Simulation summary

formula & space group & theory & result \\
\hline
Ba2Au6AlSi & Immm & r2SCAN meta-GGA & ρλ along the worst axis 21.8 ×10⁻¹⁶ Ω m² \\
InCo₂Hf₂ & Immm, no. 71 & r2SCAN meta-GGA & ρλ along the worst axis 23.3 ×10⁻¹⁶ Ω m²; current spin polarization 38 % \\